Calculated properties

HfTiCO in R3m / r2SCAN / volume: 11.2 Å³/atom
orthorhombic NiPdPtCo in Pmmm / EAM (force field) / volume: 12.9 Å³/atom
orthorhombic ordered Zr0.5Ti0.5Ge in Amm2 / PET-MAD-S 1.6 (machine-learned potential) / volume: 17.5 Å³/atom
tetragonal CdZnMg2Te4 in P-4m2, superlattice with 2/2 periodicity / PBEsol / volume: 32.2 Å³/atom